Mn3Fe [P63/mmc], (0001) surface, 11.7 Å film
functional: HSE06 hybrid DFT
remark: doubtful: it includes the strain energy of another functional's geometry
specific surface energy: 2.5 J/m²